Computed values

HSE06+D3(BJ) gives AsN$_2$F$_5$ (Immm, orthorhombic) a lowest optical phonon at the zone centre (negative if imaginary) of -109.6 cm⁻¹.
mBEEF predicts that NiCo (Pm$\bar{3}$m, cubic) has a density of states within about 0.2 eV of the Fermi level of 0.965 states/eV per atom, a mean Fermi velocity of 3.924 10⁵ m/s, a spin polarisation near the Fermi level of -68.28 % and a largest spin moment on one atom of 1.997 μB. Experimentally, NiCo (Fm-3m) has an ordered moment of 1.8 μB (for Co, neutron diffraction).
HSE06 hybrid DFT predicts that Ta$_3$Mo (Immm, orthorhombic) (same cell size and shape as Zr$_3$Mo) has a calculated band gap of 0.00 eV.
PBEsol on HSE06 bands + SOC predicts that ZrAuIn (F$\bar{4}$3m, cubic) (ε$_{biax}$ = -0.75% in the (111) plane) has an electron mobility at 300 K (mean over directions) of 505.6 cm²/(V s), an electron mobility at 300 K (in the strained plane, on average) of 496.2 cm²/(V s), an electron mobility at 300 K (normal to the strained plane) of 524.5 cm²/(V s), a hole mobility at 300 K (mean over directions) of 100.1 cm²/(V s), a hole mobility at 300 K (in the strained plane, on average) of 126.2 cm²/(V s) and a hole mobility at 300 K (normal to the strained plane) of 47.69 cm²/(V s).
r2SCAN meta-GGA gives BaPd2Cu3 (P6/mmm) (on the lattice of BaNi2Cu3) a resistivity at 300 K of 10.2 μΩ cm.
GW (G0W0 from r2SCAN) gives Ga$_2$BAs$_2$Sb (Imm2, orthorhombic) a calculated smallest direct gap of 1.953 eV.
r2SCAN meta-GGA gives MgZn$_3$S$_3$Se (Amm2, orthorhombic) a formation energy of -1.12 eV/atom.
HSE06 hybrid DFT predicts that Cd$_3$HgSb$_4$As$_4$ (R3m, rhombohedral) (ε$_{biax}$ = +4.5% in the (0001) plane) has a volume of 27.8 Å³/atom.
DFT (PBEsol) gives Sr$_2$MgAl (R3m, rhombohedral) a density of states within about 0.2 eV of the Fermi level of 0.918 states/eV per atom, a mean Fermi velocity of 3.053 10⁵ m/s, a shear modulus (Hill average) of 10.46 GPa, a Young's modulus (Hill average) of 25.70 GPa, an elastic constant C11 of 52.88 GPa and an elastic constant C12 of 11.79 GPa.
r2SCAN meta-GGA predicts that BaRu2Sn (R-3m) has a density of 7.108 g/cm³, a mean distance to the nearest neighbour of 2.768 Å, a lattice constant a of 4.608 Å, a lattice constant c of 17.46 Å and a mean distance from the Ru site to its 6 nearest neighbours of 2.673 Å.
r2SCAN+D3(BJ) gives CaMg$_2$WO$_6$ (R3, rhombohedral) (remark: doubtful) a hole mass (harmonic mean over directions) of 2.927 m_e.
DFT (PBEsol) gives CaWS4 (I41/a) an elastic constant C33 of 48.78 GPa, an elastic constant C44 of 11.94 GPa, a highest zone-centre vibration of the computed cell of 468.9 cm⁻¹, a Poisson's ratio (Hill average) of 0.358, a longitudinal speed of sound in a polycrystal of 3.779 km/s and a transverse speed of sound in a polycrystal of 1.779 km/s.
rSCAN predicts that Sr2Ag2SeTeF2 (P4mm) (remark: doubtful: it includes the strain energy of another functional's geometry) has a formation energy of -2.19 eV/atom.
r2SCAN meta-GGA gives LaRh$_2$Pt$_3$ (Cmmm, orthorhombic) a density of states within about 0.2 eV of the Fermi level of 0.672 states/eV per atom, a Drude plasma energy (mean over directions) of 4.861 eV and a resistivity times mean free path, ρλ (mean over directions) of 10.71 10⁻¹⁶ Ω m².
DFT (PBEsol) predicts that SrAgAsO$_4$ (Cmcm, orthorhombic) has a hole mass (harmonic mean over directions) of 1.441 m_e, a shear modulus (Hill average) of 24.56 GPa, a Young's modulus (Hill average) of 67.30 GPa, a Poisson's ratio (Hill average) of 0.370 and a longitudinal speed of sound in a polycrystal of 4.737 km/s.
HSE06 hybrid DFT predicts that Cd$_4$Mg$_2$Se$_3$STe$_2$ (C2, monoclinic) has a calculated band gap of 1.78 eV.
CHGNet 0.3.0 (machine-learned potential) gives NbAs (I4$_1$md, tetragonal) (+2% (110) biaxial strain, out-of-plane dimension fixed) an energy relative to the unstrained cell of 11.32 meV/atom and a mean in-plane stress, positive in tension of 4.498 GPa.
r2SCAN+rVV10 gives BSe (P$\bar{3}$m1, trigonal) an energy relative to the R-3m structure of 3.12 meV/atom.
r2SCAN+rVV10 gives SrPb$_2$Br$_5$Cl (Cm, monoclinic) a formation energy of -1.73 eV/atom.
vdW-DF3-opt2 predicts that LiSeO$_3$F (C2/m, monoclinic) has a volume of 13.6 Å³/atom.
HSE06+D3(BJ) gives In$_3$AlS$_6$ (Cm, monoclinic) (+3.6% [100]/[010] shear strain) (remark: doubtful: the cells may differ in a second way, such as a distortion that only some of them made, so their differences needn't come from the stated change) a calculated smallest direct gap of 1.889 eV, an energy relative to the unstrained cell of 1.291 meV/atom and a shear stress of 1.014 GPa.
TPSSh predicts that InGa$_2$Al$_3$Se$_3$S$_3$ (P31m, trigonal) (remark: doubtful: it includes the strain energy of another functional's geometry) has an energy of mixing from GaAlSeS and InAlSeS in the P3m1 structure of 1.200 meV/atom.
r2SCAN meta-GGA predicts that ScTaO$_4$ (I$\bar{4}$m2, tetragonal) has a hole mass (harmonic mean over directions) of 1.829 m_e.
SevenNet-l3i5+D3(BJ) (machine-learned potential) gives CdN$_6$ (C2, monoclinic) ([100] axis strained uniaxially by +2.4%) an energy relative to the unstrained cell of 0.743 meV/atom and a uniaxial stress, positive in tension of 0.679 GPa.
r2SCAN meta-GGA gives Sc$_6$O (P$\bar{3}$1m, trigonal) (-4.5% [0001] uniaxial strain, lateral dimensions fixed) a density of states within about 0.2 eV of the Fermi level of 1.314 states/eV per atom, an energy relative to the unstrained cell of 18.24 meV/atom and a uniaxial stress, positive in tension of -6.476 GPa.
SevenNet-l3i5 (machine-learned potential) predicts that Rb$_2$TeBrCl$_5$ (Cm, monoclinic) has a shear modulus (Hill average) of 1.75 GPa, a Young's modulus (Hill average) of 4.89 GPa, a highest zone-centre vibration of the computed cell of 259.8 cm⁻¹, an energy of mixing from Rb2TeBr6 and Rb2TeCl6 in the I4/m structure of 0.849 meV/atom, a Poisson's ratio (Hill average) of 0.393 and a longitudinal speed of sound in a polycrystal of 1.819 km/s.
r2SCAN+rVV10 gives PtAgC$_4$N$_4$ (Cmcm, orthorhombic) a formation energy of 0.47 eV/atom.
HSE06 hybrid DFT predicts that Li$_5$VO$_5$ (C2/m, monoclinic) has a mean distance from the V site to its 6 nearest neighbours of 1.874 Å.
r2SCAN meta-GGA gives Na4Pt2S2TeSe (Cm) a calculated smallest direct gap of 1.570 eV.
rVV10 predicts that GeTe$_2$ (I4/mmm, tetragonal) has a lowest optical phonon at the zone centre (negative if imaginary) of -75.04 cm⁻¹.
DFT-LDA predicts that CsHF (C2/m) (+1.5% uniaxial strain along [100], other dimensions held) (remark: doubtful: it relaxed to a cell whose proportions differ from the given one's by over 8%) has a calculated smallest direct gap of 5.917 eV.
HSE06 hybrid DFT gives BeHg3Te2S2 (Cmm2) a formation energy of -0.34 eV/atom.